{"compound": "Ge(100)-2×1:H, with a single H on every dimer atom", "system": "reaction Ge-H* + SiMe3(NMe2) → Ge-SiMe3* + HNMe2 (SiMe3(NMe2) = (dimethylamino)trimethylsilane), 1.28 nm² cell", "method": "ωB97M-V//r2SCAN+rVV10", "remark": "not checked against measurements", "reaction energy with the products still adsorbed, referenced to the separated reactants [eV]": -0.44, "ΔE_rxn (separated reactants → separated products) [eV]": -0.10, "reaction energy for desorption of the gaseous product [eV]": 0.35}
{"compound": "a-InGaZnO (In:Ga:Zn = 1:1:2)", "system": "In atom (bonded to 4 O; to 5 O without the defect; 2.37 Å from the defect) at an O vacancy (charge +2; the missing O was bonded to 2 In and 2 Zn; nearest metals Zn at 2.0 Å, In at 2.4 Å, In at 2.4 Å, Zn at 3.0 Å and Ga at 3.4 Å)", "method": "DFT-r2SCAN", "remark": "not checked against measurements; a learned potential made the glass; includes a lasting rearrangement of the glass; without the cell's charged background, about 0.2 eV higher per unit of positive charge; with the core hole its sign may differ", "initial-state contribution to the In 1s binding energy shift from the average over In atoms in the defect-free film [eV]": 0.77, "initial-state ΔBE(In 1s) vs. the same atom without the defect [eV]": 0.44}
{"compound": "amorphous In-Ga-Zn oxide (In:Ga:Zn = 10:1:1)", "system": "O atom (bonded to 3 In at 2.03 to 2.14 Å), defect-free, quenched sample 3", "method": "HSE06 on r2SCAN geometries", "remark": "such values missed their lab check; a learned potential made the glass", "¹⁷O C_Q [MHz]": 3.97}
{"compound": "CHCCHC* dissociation into CCHC* and CH* on Rh(111)", "method": "harmonic transition-state theory on r2SCAN+rVV10//rev-vdW-DF2", "remark": "the same calculation in rev-vdW-DF2 missed its lab check on barriers; a much lower path may exist; the slab's lower magnetic state isn't used", "log10 kf(200 °C) in s⁻¹": -0.9, "log10 kf(300 °C) in s⁻¹": 1.5, "log10 kf(400 °C) in s⁻¹": 3.2, "common logarithm of the rate constant of the back reaction in s⁻¹ per site, at 300 °C and unit coverages": 1.3}
{"compound": "fragmentation pathway [CdF2]⁺ → CdF + [F]⁺ (gas phase)", "method": "ωB97M-V//ωB97X-D3(BJ)", "remark": "not checked against measurements", "E_diss at 0 K [eV]": 9.04}
{"compound": "bare Ir(111)", "system": "surface Ir atom (bonded to 9 Ir, and to Cl of the adsorbate; level with the adsorbate-free surface's top heavy atom; one of 6 alike) beside reacted PCl3 (split into ClP (on Ir) and 2 × Cl (on Ir)), coverage 0.98 per nm²", "method": "r2SCAN on r2SCAN+rVV10 geometries", "remark": "other products may be lower", "ground-state QTAIM charge of Ir [e]": 0.06, "net Bader charge of the core-ionized iridium atom, core-hole charge included [e]": -0.10, "initial-state Ir 4f7/2 CLS range over like atoms (max − min) [eV]": 0.09}
{"compound": "the reaction CH3CH2OH* + I* → CH3CH2O* + HI* on Mo(110)", "method": "r2SCAN+rVV10//rev-vdW-DF2", "remark": "the same calculation in rev-vdW-DF2 missed its lab check", "Ea relative to separately adsorbed reactants [eV]": 1.34}
{"compound": "rhombohedral CaSi2 (calcium disilicide)", "space_group": "#166", "system": "0.2 at.% excess Si", "method": "PBEsol + transition-state theory with r2SCAN vibrations", "remark": "the same calculation in r2SCAN missed its lab check on diffusion in compounds; a lower path may exist", "diffusion activation energy Q in the c direction at 300 °C for net transport of entire formula units (not tracer diffusion) [eV]": 5.80, "log10[Df.u. (cm² s⁻¹)] for net mass transport, not tracer diffusion, at 100 °C, ∥ c": -72.6, "log10[Df.u. (cm² s⁻¹)] for net mass transport, not tracer diffusion, at 300 °C, ∥ c": -46.1, "log10[Df.u. (cm² s⁻¹)] for net mass transport, not tracer diffusion, at 400 °C, ∥ c": -38.5}
{"compound": "amorphous InGaZnO4 with a low mass density of 4.75 g cm⁻³", "system": "O atom (neighbours Zn at 1.93 Å (which has 3 O), In at 2.09 Å (4 O), In at 2.09 Å (5 O); 2.86 Å from the defect) at an O vacancy holding one H (charge +1; as H on metal; the missing O was bonded to 2 In, 1 Ga and 1 Zn; nearest metals Zn at 2.1 Å, Ga at 2.2 Å, In at 2.6 Å, In at 2.7 Å and Ga at 3.3 Å)", "method": "DFT-r2SCAN", "remark": "not checked against measurements; a learned potential made the glass; without the cell's charged background, about 0.2 eV higher per unit of positive charge; with the core hole its sign may differ", "initial-state contribution to the O 1s binding energy shift from the average over O atoms in the defect-free film [eV]": 0.73, "initial-state ΔBE(O 1s) vs. the same atom without the defect [eV]": 0.76}
{"compound": "a free-standing (0001) film of 10 cation layers cut from wurtzite (P63mc) AlN", "system": "2×2 cell, with 1 × (N³⁻ added on the positive face and N³⁻ taken off on the negative face) per 33 Å² cell", "method": "r2SCAN+rVV10", "remark": "not checked against measurements", "mean M–(μ_3-N) bond distance on the face with positive bound charge [Å]": 1.91, "mean Bader charge of 3-coordinate nitrogen at the positively polarised face [e]": -2.11, "mean M–(μ_4-N) bond distance on the face with positive bound charge [Å]": 1.91, "mean Bader charge of 4-coordinate nitrogen at the positively polarised face [e]": -2.40}
{"compound": "cubic diamond (carbon)", "system": "hafnium interstitial, in the lowest form on its migration path", "method": "DFT-HSE06", "remark": "a rival form or path lies close; the same calculation in r2SCAN missed its lab check", "lowest eigenvalue of the elastic dipole tensor in charge state 0 (positive for lattice expansion) [eV]": 31.4, "second-largest principal component of the elastic dipole tensor for charge state 0 (positive if the defect expands the lattice) [eV]": 87.9, "elastic dipole tensor, max. principal value (q = 0, > 0 for expansion) [eV]": 110.6}
{"compound": "zinc-blende SiGe", "space_group": "F-43m", "system": "S on Si's site, an ordered alloy, charge 0, atom: Si with 4 Ge at 2.39 to 2.41 Å, 3.9 Å from the defect", "method": "HSE06 ΔSCF on r2SCAN geometries", "remark": "such values missed their lab check; one k-point can split like atoms by about 0.3 eV; the frozen core may make Si's shifts 10 to 20% too large", "ΔEB(Si 2p) relative to the perfect crystal [eV]": 0.09}
{"compound": "fcc nickel", "system": "nickel diffusion via vacancies, path: a nearest-neighbour hop", "method": "DFT-PBEsol", "activation energy for migration [eV]": 1.21}
{"compound": "wurtzite GaN", "space_group": "P63mc", "system": "Fe on Ga's site next to interstitial H, charge +1, spin 5/2, about C3v symmetry, nucleus: N with 1 H at 1.01 Å and 3 Ga at 1.95 Å, 3.06 Å from the atom with the most spin", "method": "DFT-HSE06", "¹⁴N isotropic hyperfine coupling constant [MHz]": 0.24, "b(¹⁴N) in A∥ = a + 2b [MHz]": 0.45, "¹⁴N quadrupole coupling constant e²qQ/h [MHz]": 1.77, "asymmetry of the EFG tensor": 0.00, "N↑ − N↓ in the atom's Voronoi cell [electrons]": 0.022, "Ns↑ − Ns↓ in the atom's PAW sphere [electrons]": 0.001}
{"compound": "orthorhombic ZrSi2 (zirconium disilicide)", "space_group": "#63", "system": "Ti substituting for Si in an off-center position, the 4c Si site whose nearest neighbor is Si at 2.39 Å", "method": "RPBE", "remark": "not checked against measurements", "ΔEf relative to the most stable Ti site (Zr-rich limit set by E_f = 0 for a native defect) [eV]": 0.00, "ΔEf relative to the most stable Ti site (Si-rich limit set by E_f = 0 for a native defect) [eV]": 4.04, "formation energy relative to the most stable Ti site, at the midpoint of the chemical potential range [eV]": 1.82}
{"compound": "beta-gallium oxide", "space_group": "#12", "system": "lithium at the gallium position, on the 4i site with 4 O neighbours at a mean 1.85 Å, with chemical potentials relative to the elements of 0 eV for Li and 0 eV for Ga", "method": "r2SCAN with HSE06 band edges", "remark": "a lower state may be missing; not checked against measurements", "defect formation energy at the valence band maximum (q = -2) [eV]": 7.77}